DFT results

| Crystal | Space group | Case | Method | Remark | Result | expt. |
|---|---|---|---|---|---|---|
| Cs₂NiIClBr₂ | Pm | - | DFT-PBEsol | doubtful | hole eff. mass (directional harmonic avg.) 4.927 m_e | - |
| willemite-II Si3N4 | I-43d | +1% biaxial strain in the (001) plane | DFT-PBEsol | - | CBM effective mass 0.58 m_e | Si3N4 (amorphous): electron mass 0.5 m_e (film, approximate value) |